{"compound": "non-crystalline Si₃N₄ with NH₂ and NH, rearranged, then with added HCl at an areal density of 3.4 nm⁻²", "system": "recoil ejection of NH3 from the surface, kick along the outward normal to the group NH3 as a whole, which has 1 N-Si bond to the surface and whose N lies 2.00 Å below the highest atom, 1.16 nm² cell at 0 K", "method": "PBEsol on r²SCAN geometries", "remark": "not checked against measurements; a learned potential made the glass", "rigid separation energy of neutral NH₃ from the surface (no atoms relaxed) [eV]": 3.62}